First-principles data

crystal; symmetry; system; theory; remark; result
GeSe4Sn; P-42c, no. 112; neutral tin-on-germanium antisite, 24-atom cell, μi = μi(pure element); DFT-LDA; doubtful: it includes the strain energy of another functional's geometry; E_form -0.20 eV
Mo2Ga2C; P63/mmc; Si substituting for Ga, 1 in 16; r2SCAN meta-GGA; -; "lattice parameter a 3.047 Å; unit cell dimension c 17.89 Å; mean dopant–neighbour distance over the 10 closest atoms 2.853 Å; volume change per atom -0.218 %"
Cu3MgZn9; P-1, no. 2; neutral magnesium-on-copper antisite (next to 2 Cu and 8 Zn), 26-atom cell, μi = μi(pure element); PET-OMat-S (machine-learned potential); -; E_form 0.66 eV
B4Ti3; C2/m, no. 12; silver-on-titanium substitution (7-fold site), on 1 of 15 sublattice sites; r2SCAN+SOC; -; mean density of states in a window of roughly ±0.4 eV centred on EF 0.348 states/eV per atom